ScMnO3 (Cc, no. 9) was studied in r2SCAN+U+rVV10, where its magnetic moment per atom equals 0.8 μB/atom.
Within r2SCAN meta-GGA, Al2PbSb2O7 (R32, no. 155) is found to have a bulk modulus B of 67 GPa.
Within r2SCAN meta-GGA, NaLi(N3)2 (C2/m) is found to have a density of 1.91 g/cm^3 and an E_coh per atom of 4.06 eV/atom.
Experiment gives Ni3Sb (δ, Pmmn) a formation enthalpy of -75.3 kJ/mol. β-Ni3Sb (Fm-3m) was studied in r2SCAN+rVV10, where its enthalpy of formation equals -0.1 eV/atom.
Measurements on FeAl (Pm-3m) find a density of 5.6 g/cm³. Within r2SCAN meta-GGA, FeAl (iron monoaluminide) (I4/mmm, no. 139) is found to have a density of 5.35 g/cm^3, an E_coh per atom of 4.30 eV/atom and a DOS at the Fermi level of 0.35 per eV per atom.
Within the learned potential PET-OMATPES, V2SiO4 (Fd-3m, no. 227) is found to have a ΔE_MLIP (lowest alternative structure found minus the crystal, each at its MLIP-relaxed geometry) of 29 meV per atom.
SmNaO2 (I41/amd, no. 141) was studied in HSE06 hybrid DFT (remark: 4f moments left out), where its magnetic moment per atom equals 0.0 μB/atom.
Experimentally, UNa2F6 (α, cubic fluorite, Fm-3m) has a density of 5.08 g/cm³ (X-ray diffraction). UNa2F6 (P-3, no. 147) was studied in r2SCAN+U, where its density equals 5.70 g/cm^3.